First-principles data

formula, symmetry, system, theory, computed VBM–CBM gap [eV], experiment
HgP, C2/m, -, HSE06, 0.50, -
Mg₇NiIn₈F₄₀, P1̄, -, HSE06, 5.18, -
Cu₂B₂SeS₃, C2, -, HSE06, 2.57, -
Li₂₄RuNb₇O₂₈, P1, -, HSE06, 1.39, -
Ca₆TiO₈, Fm3̄m, -, r²SCANh, 4.92, -
BaGa12O19, P63mc, -, HSE06, 4.12, -
Ag2GeSeS2, Cc, -, HSE06, 1.34, -
γ-TiAl, P4/mmm, no spin, r2SCAN, 0.00, "TiAl (phase not stated): band gap 0 eV (metallic, no gap)"
γ-eucryptite (LiAlSiO4), Pc, -, HSE06, 7.04, -
Sc₂GeTe₄, C2/m, -, HSE06, 1.44, -
1T-GeTe₂, P3̄m1, -, HSE06, 0.00, "GeTe2 (phase not stated): optical gap 0.82 eV (film, annealed at 100 °C, partly crystallised, Tauc plot)"
TlLa(CO3)2, C2/c, -, r²SCAN+rVV10, 4.85, -